compound & space group & theory & net magnetization [Bohr magnetons per atom] \\
\hline
Rh3Zn2Al & P4/mmm, #123 & r2SCAN & 0.00 \\
Fe2Al & P-3m1, #164 & revTPSS & 1.44 \\
Cu(BF4)F & P212121, #19 & r²SCAN+U+rVV10 & 0.00 \\
ThAsTe2 & Cmcm, #63 & r²SCAN+rVV10 & 0.00 \\